Simulation summary

- polar orthorhombic (Pca21) ZrO2 with In on 6.25% of the cation sites and compensating vacancies on 1.56% of the O sites, (111) film at +2% biaxial strain, one quasi-random Zr30In2O63 cell, uniform polarization reversal through the tetragonal structure: r2SCAN+rVV10 (remark: not checked against measurements; probably an upper bound) barrier height for polarization switching 20.7 meV per formula unit
- tetragonal GeO2, cobalt interstitial defect, growth conditions chosen to minimise the dopant's formation energy, Co chemical potential 0 eV referenced to the element: r2SCAN with HSE06 band edges (remark: a lower state may be missing; an unsure finite-size correction; not checked against measurements) charge-state +3 formation energy (EF at the VB maximum) -3.54 eV
- amorphous Ga-Zn oxide (Ga:Zn = 2:1), Ga atom (bonded to 4 O; 3.59 Å from the defect) at an O vacancy holding two H (charge +2; as one H on metal and a hydroxyl; the missing O was bonded to 2 Ga and 1 Zn; nearest metals Ga at 1.8 Å, Ga at 1.9 Å, Zn at 3.2 Å, Ga at 3.4 Å and Ga at 3.5 Å): DFT-r2SCAN (remark: not checked against measurements; a learned potential made the glass; without the cell's charged background, about 0.2 eV higher per unit of positive charge; with the core hole its sign may differ) Ga 1s binding energy shift in the initial-state approximation, relative to the Ga mean in the pristine film -0.20 eV, defect-induced initial-state shift in the Ga 1s binding energy of the same atom -0.05 eV
- amorphous In-Zn oxide (In:Zn = 1:2), O atom (bonded to 1 In and 3 Zn; to 2 In and 2 Zn without the defect; 2.67 Å from the defect) at an O vacancy holding two H (charge 0; as two H on metals; the missing O was bonded to 2 In and 1 Zn; nearest metals Zn at 1.8 Å, In at 1.9 Å, In at 2.4 Å, In at 3.1 Å and Zn at 3.6 Å): LAK on r2SCAN geometries (remark: such values missed their lab check; a learned potential made the glass) C_Q (e²qQ/h) of ¹⁷O -2.65 MHz